formula, system, theory, remark, result
(110) face of molybdenum with a half monolayer of atomic oxygen adsorbed in threefold hollow positions (2×1 periodicity), "reaction Ru(EtCp)2 → C14H17Ru* + H* (by C-H scission, on the surface's metal atoms; Ru(EtCp)2 = bis(ethylcyclopentadienyl)ruthenium) at a full inhibitor layer of aniline (bound by aniline → C6H6N* + ½ H2; 3.9 per nm²), 1.82 nm² cell", r²SCAN+rVV10, not checked against measurements, "TS energy relative to separated reactants 2.46 eV; reaction barrier from the adsorbed state 3.16 eV; inhibitor-induced shift in transition-state energy (inhibited minus uninhibited surface, each at its best site) 2.89 eV; reaction energy with the products still adsorbed, referenced to the separated reactants 1.93 eV"
"methylated amorphous SiO2 (a model of SiOCH), with 2.8 Si-CH3 and 1.4 OH per nm², carrying the product of O-H* + Mo(NMe2)4 → O-Mo(NMe2)3* + HNMe2", "reaction Mo(NMe2)3* + H2 → MoH(NMe2)2* + HNMe2, 1.45 nm² cell", r²SCAN+rVV10, not checked against measurements; a structure isn't fully relaxed; one patch of a glass that a learned potential made; the reference surface isn't in its lowest form; the reference surface relaxed to a lower form; the slab may have a lower form, "reaction energy with the products still adsorbed, referenced to the separated reactants -0.14 eV; overall reaction energy, separated reactants to separated products 0.74 eV; energy cost of desorbing the volatile by-product 0.88 eV"
"aminated monoclinic HfO2(001), with 3.8 bridging NH2 and 3.8 bridging OH per nm²", "reaction O-H* + Hf(NMe2)4 → O-Hf(NMe2)3* + HNMe2 (Hf(NMe2)4 = tetrakis(dimethylamido)hafnium), 1.06 nm² cell", HSE06-D3(BJ)//r²SCAN+rVV10, r2SCAN+rVV10 missed its lab check on barriers; a lower path may exist; crowded by its periodic images; the slab has a lower form, reaction barrier from the adsorbed state 0.33 eV; TS energy relative to separated reactants -1.34 eV
clean (110) facet of W, "MoF6 adsorbed on a full inhibitor layer of ethanol (bound by EtOH → C2H5O* + ½ H2; 6.7 per nm²), 1.48 nm² cell", r²SCAN+rVV10, "it binds more strongly between the inhibitors; the adsorbed precursor is ionized, so this holds only at about one per cell", "d(F_mol···H_inh), shortest 2.29 Å; height of the precursor's Mo relative to the undisturbed layer's topmost non-H atom 2.2 Å; sum of the Bader net atomic charges over the adsorbed molecule -0.85 e"
bare Cu(111), "reaction Ru(PhEt)(Et-chd) → Ru(PhEt)* + Et-chd* (Ru(PhEt)(Et-chd) = (1-ethyl-1,4-cyclohexadiene)(ethylbenzene)ruthenium) at a full inhibitor layer of acetic acid (bound by AcOH → C2H3O2* + ½ H2; 6.7 per nm²), less one molecule per cell,, 1.48 nm² cell, gas at 10 Pa", transition-state theory on rev-vdW-DF2//r²SCAN+rVV10, "not checked against measurements; a surface atom is drawn up, over an unknown barrier; from a constrained structure, not a true saddle; the inhibitors move aside, over an unknown barrier; with estimated vibrations", "log10 of the first-order rate constant for reaction of the adsorbed species, in s⁻¹, at 250 °C -14.0"
clean (100) surface of TiN, "reaction Co(CO)3(NO) → O* + C3CoNO3*, 1.16 nm² cell", r²SCAN+rVV10, its electronic state is in doubt; other bonds change too, "N–O separation at the saddle point for the bond that breaks 1.90 Å; lower bound on the magnitude of the imaginary vibrational frequency at the transition state 498 cm⁻¹; ZPE correction to the transition-state energy, relative to the separated reactants -0.08 eV"
"amorphous WO3 with 4.1 OH per nm² (a model of tungsten's native oxide), carrying the product of O-H* + Ru(cymene)(chd) → O-Ru(chd)(cymene·H)*", "H2 adsorbed, 1.46 nm² cell", transition-state theory on r²SCAN+rVV10, not checked against measurements; one patch of a glass that a learned potential made, log10 of the prefactor of molecular desorption in s⁻¹ at 250 °C 12.0; log10 of the rate constant for non-dissociative desorption in s⁻¹ at 150 °C 12.4; log10 of the rate constant for non-dissociative desorption in s⁻¹ at 250 °C 12.4; log10 of the rate constant for non-dissociative desorption in s⁻¹ at 350 °C 12.3; log10 of the rate constant for non-dissociative desorption in s⁻¹ at 450 °C 12.2
"hydroxylated monoclinic ZrO2(-111), with 4.5 bridging OH per nm², carrying the product of Ru(acac)2(CO)2 → Ru(acac)(CO)2* + acac*", "reaction Ru(acac)(CO)2* + H2 → RuH(CO)2* + Hacac, 1.33 nm² cell, gas at 10 Pa", transition-state theory on rev-vdW-DF2//r²SCAN+rVV10, not checked against measurements; a higher saddle may lie on the way; the precursor's own reaction is doubtful, "Arrhenius E_a of the reaction from the adsorbed state at 250 °C 1.33 eV; log10 of the first-order rate constant for reaction of the adsorbed species, in s⁻¹, at 250 °C -2.5; lg(k_rev/s⁻¹), T = 250 °C 12.8; log10 of the reaction probability per surface collision at 250 °C -15.2"
clean (0001) facet of Ru, "reaction RuCp2 → C10H9Ru* + H* (by C-H scission; RuCp2 = bis(cyclopentadienyl)ruthenium) at a full inhibitor layer of ethanol (bound by EtOH → C2H5O* + ½ H2; 5.7 per nm²), 1.57 nm² cell, gas at 10 Pa", transition-state theory on rev-vdW-DF2//r²SCAN+rVV10, "not checked against measurements; an unconfirmed saddle; the inhibitors move aside, over an unknown barrier; with estimated vibrations", "Arrhenius E_a of the reaction from the adsorbed state at 250 °C 1.15 eV; log10 of the first-order rate constant for reaction of the adsorbed species, in s⁻¹, at 250 °C 1.0"
amorphous Al2O3 surface bearing 7.2 OH groups per nm², "reaction O-H* + SiMe2(NMe2)2 → O-SiMe2(NMe2)* + HNMe2 (SiMe2(NMe2)2 = bis(dimethylamino)dimethylsilane), 1.11 nm² cell", optB88-vdW//r²SCAN+rVV10, not checked against measurements; one patch of a glass that a learned potential made; the slab has a lower form, "reaction energy with the products still adsorbed, referenced to the separated reactants -1.62 eV; energy cost of desorbing the volatile by-product 0.53 eV"
"Si(100)-(2×1), with one NH2 and one H on each dimer, and every NH2 on the same side of the row", "reaction N-H* + Hf(MeCp)2Me(OMe) → N-Hf(MeCp)2(OMe)* + CH4 (Hf(MeCp)2Me(OMe) = methoxo(methyl)bis(methylcyclopentadienyl)hafnium), 1.18 nm² cell, gas at 10 Pa", transition-state theory on rev-vdW-DF2//r²SCAN+rVV10, this method missed its lab check on sticking probabilities; crowded by its periodic images, "Arrhenius E_a of the reaction from the adsorbed state at 250 °C 1.01 eV; log10 of the first-order rate constant for reaction of the adsorbed species, in s⁻¹, at 250 °C 1.8"